Computed values

Within harmonic transition-state theory on rev-vdW-DF2, the reaction AlH3(N(CH3)3)* → AlH2(N(CH3)3)* + H* on Al/Sc-terminated Al3Sc(111) precovered with 2.5 Me-amd per nm² (2.03 nm² cell, Me-amd: N,N'-dimethylacetamidinate) (remark: this method missed its lab check on clean surfaces' barriers; the layer rearranges into a higher form than its reference, and a lower one may exist; it may split as it lands; may be too fast, as any rise to the separated fragments isn't counted) is found to have a 200 °C forward rate constant, log10(k/s⁻¹) of 12.0, a 300 °C forward rate constant, log10(k/s⁻¹) of 12.1 and a 400 °C forward rate constant, log10(k/s⁻¹) of 12.3.

Interstitial boron in low quartz (O₂Si) (total magnetic moment 0 μB for q = -1 and 1 μB for q = -2, metastable configuration at q = -2) was studied in HISS (remark: this method missed its lab check), where its E(2-/-) - E_VBM equals 8.37 eV and its E_CBM - E(2-/-) equals 0.61 eV.

Within HSE06 + one-dimensional multiphonon theory, a beryllium–vacancy defect pair (Be_Ga–v_As) in zinc-blende AsGa in F4̄3m (magnetic moment 1 μB in charge state +1 and 0 μB in charge state 0, metastable configuration in charge states +1 and 0) (remark: one charge is never the lowest (negative U); one vibration describes it poorly; such values missed their lab check badly, and real capture can be far faster) is found to have a direct NMP hole capture cross section, 300 K, charge state 0 of 5.7e-18 cm², a direct NMP hole capture cross section, 150 K, charge state 0 of 8.1e-21 cm², a direct NMP hole capture cross section, 450 K, charge state 0 of 4.4e-17 cm², a C_p (300 K, direct multiphonon capture, defect charge q = 0 before capture) of 8.8e-11 cm³/s and an activation energy of the hole capture cross section near 300 K for charge state 0 of 0.16 eV.

Within PBEsol, strontium on the indium site in cubic InP in F4̄3m (net charge -1 e) is found to have a Sr self-force constant (same in all directions) of 6.9 eV/Å².

the reaction Co(tmeda)Cl2* → Co(tmeda)Cl* + Cl* on Si-terminated CoSi2(111) precovered with 8.1 Cl per nm² (1.49 nm² cell, tmeda: tetramethylethylenediamine) was studied in optB88-vdW//rev-vdW-DF2 (remark: the same calculation in rev-vdW-DF2 missed its lab check on clean surfaces' barriers; the barrier may be far too high, as the path may not begin at the reactant's lowest pose; the surface itself rearranges; the clean surface was searched harder than the layer; only an estimate, as no saddle converged; it binds differently on the clean surface), where its ΔΔE_TS (covered − clean, each vs. gas phase) equals 3.09 eV.

Within HSE06 ΔSCF on r2SCAN geometries, a Zn atom (with a share of the trapped electrons; neighbours O at 1.89, 1.98 and 2.48 Å; nearest metal Ga at 2.30 Å; 4.29 Å from the defect) at an O vacancy holding one H (charge -1; as H on metal; the missing O was bonded to 3 Ga; nearest metals Ga at 1.5 Å, Ga at 2.0 Å, Zn at 2.7 Å, Ga at 2.8 Å and Zn at 3.4 Å) in a-Ga-Zn-O (cation ratio Ga:Zn = 2:1) (remark: not checked against measurements; a learned potential made the glass; metals trap two of the electrons; without the cell's charged background, about 0.2 eV higher per unit of positive charge) is found to have a zinc 2p core-level binding energy minus its mean value in the film without defects of -0.50 eV.

the reaction Rh(EtCp)(cod)* → Rh(cyclo[CH2CH2CHCHCH2CHCHCH])(EtCp)* + H* on Rh(111) precovered with 10.2 H per nm² (1.57 nm² cell, cod: 1,5-cyclooctadiene) was studied in r2SCAN+rVV10//rev-vdW-DF2 (remark: the same calculation in rev-vdW-DF2 missed its lab check on clean surfaces' barriers; any barrier to entering the layer is left out; the slab's lower magnetic state isn't used), where its apparent activation barrier, referenced to the gas-phase reactant equals -1.25 eV.

interstitial O near the interface of amorphous HfO2 on amorphous Al2O3 (0.3 Å into the amorphous Al2O3 from interface 2, bonded to 2 Al + 1 Hf at charge 0, bonded to 2 Al + 1 Hf at charge -2) was studied in r2SCAN (remark: one site in one model; includes a wider rearrangement of the stack; the defect moves or rebonds away from this site; not converged with the cell's size; the same calculation in HSE06 missed its lab check), where its (0/-2) charge transition level above the VBM of amorphous HfO₂ equals 1.15 eV.

Within HSE06, a fluorine–tungsten defect pair (F_O–W_Hf) in HfO₄Zr in Pc (polar orthorhombic phase, Hf and Zr in alternate (001) planes, charge 0, spin 3/2, on the O site with 2 Hf and 1 Zr at a mean 2.11 Å, about C1 symmetry, nucleus: Zr with 7 O at 2.04 to 2.29 Å, 3.42 Å from the atom with the most spin) is found to have a spin density integrated over the atom's Voronoi cell of 0.011 electrons, a s-orbital spin population in the atom's PAW sphere of 0.003 electrons and a d-orbital spin population in the atom's PAW sphere of 0.008 electrons.

Within HSE06, an As vacancy near the interface of Al2O3 on cation-terminated In0.5Ga0.5As(001) (4.9 Å into the In0.5Ga0.5As from interface 1, the upper cation-terminated (001) face of In0.5Ga0.5As against Al2O3, at a site bonded to 2 Ga + 2 In) (remark: one site in one model; this method missed its lab check) is found to have an isotropic In-115 hyperfine coupling constant of the atom with the largest spin density, charge state +2 of 1056.2 MHz.

The Au vacancy at the coherent twin boundary on (111) in Au in Fm-3m was studied in PBEsol on rescaled r2SCAN geometries (VASP) (remark: not checked against measurements), where its E_seg at the site nearest the fault plane, negative for binding equals 0.047 eV and its E_seg at the most stable site near the fault, negative for binding equals 0.026 eV.

SiH₂Cl₂* → SiHCl₂* + H* on the Ni-terminated δ-Ni₂Si(100) surface (b < a < c setting) with 5.7 Cl/nm² preadsorbed (1.05 nm² surface supercell) was studied in rev-vdW-DF2 (remark: this method missed its lab check on clean surfaces' barriers), where its apparent activation barrier, referenced to the gas-phase reactant equals -0.94 eV and its ΔΔE_TS (covered − clean, each vs. gas phase) equals 0.85 eV.

Within rev-vdW-DF2//r2SCAN+rVV10, MoO2Cl2 adsorbed on bare rutile GeO2(110) (coverage 0.93 per nm², intact) (remark: not checked against measurements; depends on the slab's thickness) is found to have an adsorption energy (negative if bound) of -1.30 eV.

Within harmonic transition-state theory on RPBE//rev-vdW-DF2, the dissociation of adsorbed SiH(CH₃)₃ to adsorbed SiH(CH₃)₂ and CH₃ on the Mo(110) surface with (CH₃)₃CN preadsorbed at a coverage of 2.9 nm⁻² (1.75 nm² surface supercell) (remark: only an estimate, as no saddle converged; may be too fast, as any rise to the separated fragments isn't counted) is found to have a base-10 logarithm of the reaction probability per incident gas molecule at 300 °C, if not blocked by the layer of -29.7.

Within rev-vdW-DF2, adsorbed SiH₃CH₃ on tetragonal MoSi₂(112) (Si termination, 19.4 Mo/nm² preadsorbed) (1.24 nm² surface supercell) (remark: an adsorbed state may be short-lived; it may split as it lands) is found to have a sum of net atomic Bader charges over the adsorbate of -0.58 e, a work function change upon adsorption, ΔΦ of 0.20 eV and a highest harmonic vibrational frequency of the adsorbate of 3031 cm⁻¹.

A Si atom (in C3H9Si; bonded to 3 C, and to N of the surface) of the adsorbed product of the step SiMe3(NHSiMe3) → SiMe3* + NHSiMe3* on bare TiN(100) (coverage 0.86 per nm²) was studied in RPBE ΔSCF on r2SCAN+rVV10 geometries (remark: not checked against measurements; the program warned about the relaxation's electronic state; the product may have lower forms; the hole is probably overscreened in this small cell), where its core-level Si 2p3/2 binding-energy shift (relative to Si bonded to N and 3 C in gaseous SiMe3(NHSiMe3), after adding the adsorbate-free surface's work function) equals -1.59 eV.

An aluminum–cadmium defect pair (Al_Ga–Cd_Ga) in wurtzite GaN in P6₃mc (charge 0, spin 1/2, about Cs symmetry, nucleus: Ga with 4 N at 1.92 to 1.96 Å, 5.16 Å from the atom with the most spin, mean of 2 alike) was studied in r2SCAN on HSE06 geometries (remark: the isotropic part lacks core polarization; in a test radical the isotropic part was over 25% off the all-electron value), where its gallium-69 contact hyperfine constant equals -19.5 MHz and its ⁶⁹Ga anisotropic hyperfine parameter b (A∥ = a + 2b) equals 2.58 MHz.

Within HSE06, copper on the aluminum site in luzonite-type AlAs₄Ga₃ (atomically ordered alloy) is found to have a shortest Cu–As bond length, q = 0 of 2.36 Å, a Cu off-site displacement, q = 0 of 0.08 Å, a shortest Cu–As bond length, q = -1 of 2.38 Å, a Cu off-site displacement, q = -1 of 0.02 Å, a shortest Cu–As bond length, q = -2 of 2.37 Å and a Cu off-site displacement, q = -2 of 0.01 Å.

A freestanding 1.09 nm thick membrane with (001) surface orientation, made of HfSi₂ in Cmcm (6-layer slab) was studied in PBEsol on rescaled r2SCAN geometries (remark: not checked against measurements), where its energy per atom relative to the bulk crystal at 0 K equals 0.312 eV/atom and its excess energy per unit nominal surface area at 0 K equals 1.70 J m⁻².

An O atom (bonded to 1 In and 3 Zn; 3.49 Å from the defect) at interstitial H (charge -1; as H on metal; nearest metals Zn at 1.7 Å, Zn at 1.7 Å, Zn at 2.6 Å, Zn at 2.7 Å and Zn at 2.9 Å) in a-In-Zn-O (cation ratio In:Zn = 1:2) was studied in r2SCAN (remark: such values missed their lab check; a learned potential made the glass; usually not the lowest form at this charge; includes a lasting rearrangement of the glass; the sign means little, as η is near 1), where its oxygen-17 quadrupolar coupling C_Q equals -2.87 MHz and its EFG tensor asymmetry equals 0.93.

Interstitial zinc in cubic O₃Y₂ in Ia3̄ (lowest-energy structure on the migration pathway) was studied in r2SCAN (remark: not checked against measurements), where its lowest eigenvalue of the elastic dipole tensor in charge state +2, with the Fermi level at the VBM (positive for lattice expansion) equals 7.1 eV, its P_2 (principal elastic dipole components ordered P_1 ≤ P_2 ≤ P_3, positive = expansive), q = +2, E_F = E_VBM equals 9.5 eV and its P_1 in the +2 charge state for E_F = E_v (elastic dipole principal values ordered P_1 ≥ P_2 ≥ P_3, positive for dilatation of the crystal) equals 12.8 eV.

substitutional copper (Cu_Ga) near the interface in an amorphous HfO₂-on-InGaZnO₄ stack, both layers amorphous (a-InGaZnO₄ side of interface 1, d = 3.1 Å) was studied in TASK (remark: one site in one model; shallow levels aren't counted), where its equilibrium charge state for E_F = E_VBM of a-InGaZnO₄ equals 0.00 e and its stable charge q with the Fermi energy at the amorphous InGaZnO₄ conduction-band edge equals -1 e.

Within r2SCAN, an added Nb atom in a-TiSi (initial guess: largest voids, structure relaxed, mean across sites) (remark: a learned potential made the glass) is found to have a Bader effective charge of Nb at the easiest hop's saddle, positive for electron loss of 0.51 e, a volume enclosed by the zero-flux surfaces around Nb at the lowest-barrier hop's saddle point of 16.5 Å³, a magnetic moment on Nb at the transition state for the lowest-energy-barrier hop of 0 μB and a first-neighbor distance of Nb at the saddle of the hop with the lowest activation energy of 2.50 Å.

Within r2SCAN, the oxygen-vacancy–nitrogen complex near the interface of a-Al₂O₃-capped β-Ga₂O₃(2̄01) (a-Al₂O₃ side of interface 1, d = 1.1 Å) (remark: one site in one model; the same calculation in HSE06 missed its lab check) is found to have a (0/-1) CTL referenced to the VBM of β-Ga₂O₃ of 2.26 eV.

Within PBEsol at r2SCAN's lattice, Na on Cu's site next to interstitial H in Cu2O in Pn-3m (charge +1, C1 symmetry) (remark: the structure may be metastable in r2SCAN) is found to have a d(H–O) at the defect of 1.002 Å.

B–O bond scission via acidic hydrolysis with H₃O⁺(aq) in the B(OH)₂–OSi(OH)₃ cluster model of borosilicate glass (extra explicit waters: 6, etchant: 1 M, mechanism: associative) was studied in LC-ωPBE-D3(BJ)/SMD//B3LYP-D4 (remark: this method missed its lab check; probably too high, as the hydronium must stay beside the bond), where its Gibbs free energy of association of the separated reactants into the reactant complex at 25 °C equals 14.5 kJ mol⁻¹, its G_rel of the 1st TS (forming B–O bond, 25 °C, zero at separated reactants) equals 52.3 kJ mol⁻¹, its relative Gibbs energy of intermediate 1 (adduct, 25 °C, separated reactants = 0) equals 38.5 kJ mol⁻¹, its ΔG of the second intermediate vs. separated reactants (adduct, 25 °C) equals 52.6 kJ mol⁻¹ and its Gibbs free energy of the product complex relative to the separated reactants at 25 °C equals 27.0 kJ mol⁻¹.

An O atom (bonded to 4 In; 3.56 Å from the defect) at an O vacancy (charge 0; the missing O was bonded to 4 In; nearest metals In at 2.0 Å, In at 2.2 Å, In at 2.5 Å, In at 2.5 Å and In at 3.4 Å) in am-In₂O₃ was studied in LAK on r2SCAN geometries (remark: such values missed their lab check; a learned potential made the glass; it may ionize in a larger cell), where its oxygen-17 quadrupolar coupling C_Q equals -3.01 MHz.

Within rev-vdW-DF2, SiICH₃* on ScSi(010) (Sc/Si termination, cell with c < a < b) (remark: this method missed its lab check; some starts fell apart, so it may be short-lived) is found to have a ΔE_form (ref. CH₄(g), SiH₄(g), HI(g), H₂(g)) of -0.15 eV.

the activated complex of the insertion RuOF₄(g) + SiF₂(g) → RuO(SiF₃)F₃(g) (via the spin-singlet route) was studied in ωB97X-V, where its breaking Ru–F bond length equals 1.89 Å, its Ru–F Mayer BO (bond being broken) equals 0.71, its forming Ru–Si bond length equals 2.85 Å, its BO_Mayer(Ru–Si) of the forming bond equals 0.45, its forming Si–F bond length equals 2.57 Å and its BO_Mayer(Si–F) of the forming bond equals 0.08.

Within r2SCAN+rVV10 + harmonic transition-state theory on rescaled r2SCAN geometries and vibrations, Fᵢ migration in Hf in P6₃/mmc (along the fastest diffusion direction, nearly isotropic) (remark: not checked against measurements) is found to have a common logarithm of the diffusion constant in m² s⁻¹ at 100 °C of -27.2, a common logarithm of the diffusion constant in m² s⁻¹ at 400 °C of -17.9, a common logarithm of the diffusion constant in m² s⁻¹ at 800 °C of -13.7, an effective activation energy of diffusivity, −k_B d(ln D)/d(1/T), at 400 °C of 1.53 eV and a common logarithm of the diffusion frequency factor D₀ in m²/s at 400 °C of -6.5.

Within DD-RSH-CAM, carbon on the oxygen site in Aurivillius-phase Bi₂O₉SrTa₂ in Cmc2₁ (8b site, CN = 1 (Ta), d_avg = 1.89 Å) is found to have a shortest C–O bond length, q = +6 of 1.25 Å, a C off-site displacement, q = +6 of 1.28 Å, a shortest C–Ta bond length, q = -2 of 1.96 Å and a C off-site displacement, q = -2 of 0.24 Å.

Ta on Al's site in wurtzite AlN in P63mc (charge +1, spin 1/2, about Cs symmetry, nucleus: Al with 4 N at 1.86 to 1.90 Å, 3.2 Å from the atom with the most spin, mean of 2 alike) was studied in HSE06 (remark: the sign means little, as η is near 1), where its quadrupole coupling constant C_Q(²⁷Al) equals -3.65 MHz and its asymmetry parameter of the electric-field-gradient (EFG) tensor equals 0.99.